We ran r2SCAN on NiRh3Zn6 (P21/m) and found that its volume is 13.1 Å³/atom.

We ran r2SCAN on Gd2CuZnAs2O2 (P-4m2) and found that its highest NQR line (As) is 35.1 MHz.